## trigonal Ga7Ni11Nb2 [P-3m1]
r²SCAN results
density: 8.87 g/cm³
energy above competing phases: 37 meV/atom
cohesive energy: 4.55 eV/atom
states at Fermi level: 0.60 per eV per atom

## Ho9Ti6TaO28 [R-3m]
r²SCAN results
remark: without LO-TO splitting
highest zone-center phonon frequency: 836 cm⁻¹

## orthorhombic ZrHfN2I2 [Pmm2]
r2SCAN+D4 results
net magnetic moment: 0.00 μB per atom

## CeRhGeN [P4/nmm]
r²SCAN results
phonon-limited resistivity at 300 K along the best direction: 21.75 μΩ cm
ratio of the highest to the lowest resistivity by direction: 4.62
phonon-limited resistivity at 77 K by Ziman's formula in r2SCAN: 4.69 μΩ cm
rise of the phonon-limited resistivity with temperature at 300 K in r2SCAN: 0.37 % per K
Drude lifetime of the electrons at 300 K in r2SCAN: 26.0 fs
plasma energy in r2SCAN: 2.53 eV

## cristobalite-type phosphoryl nitride [I212121]
HSE06 results
calculated least direct gap: 7.22 eV
density: 2.67 g/cm³
energy above competing phases: -55 meV/atom

## ZrAl3-type InPd3 [I4/mmm]
r²SCAN results
width of the hyperbolic range of photon energy: 0.00 eV
chroma C*: 7
lightness L*: 84
redness a*: 0.00
yellowness b*: 7
least plasma energy over polarisations: 3.14 eV

## orthorhombic SnCa3H2 [Cmcm]
r²SCAN results
calculated Kane energy of the transition across the least direct gap: 0.00 eV

## orthorhombic AuLi7K2 [Amm2]
r2SCAN, for the best-conducting or the mean polarisation results
energy of the lowest plasmon for the best-conducting or the mean polarisation: 4.56 eV